Calculated properties

Calculations on the (11-20) surface of AgCuCl2 [P3m1] (5.9 Å film) with DFT (PBE) yield an average nearest-neighbor distance ⟨d_NN⟩ of 2.325 angstrom, a slab thickness between the outermost nuclei of 4.486 angstrom and a minimum distance between any two atoms of 2.237 angstrom.